InAlO₃, slab cut parallel to the (100) plane, approximately 10 Å thick, indexed in the ordered unit cell, with Se on the outermost O sites / HSE06 hybrid DFT / electron affinity χ: 4.30 eV
Y₅ScSb₆ (space group C2/m, No. 12), neutral Sbᵢ, 36-atom supercell / r2SCAN meta-GGA / electronic density of states near the Fermi level (within about 0.4 eV): 0.196 states/eV per atom